{"compound": "Si_Zn + H near the interface of amorphous Al₂O₃ on amorphous InGaZn₄O₇", "system": "2.6 Å into the amorphous InGaZn4O7 from interface 1", "method": "HISS", "remark": "one site in one model; a metastable level in HSE06; the glass itself may hold the carrier; the same calculation in HSE06 missed its lab check", "E_t − E_v (+2/+1), a-InGaZn₄O₇ [eV]": 2.41}
{"compound": "Zn on Hf's site near the interface of amorphous HfO2 on amorphous InGaZn4O7", "system": "1.0 Å into the amorphous HfO2 from interface 1, at a site bonded to 5 O", "method": "r2SCAN meta-GGA", "remark": "one site in one model; the glass itself may hold the carrier; the same calculation in HSE06 missed its lab check", "E_t − E_v (+2/0), a-InGaZn₄O₇ [eV]": 0.38, "E_t − E_v (0/-2), a-InGaZn₄O₇ [eV]": 0.68}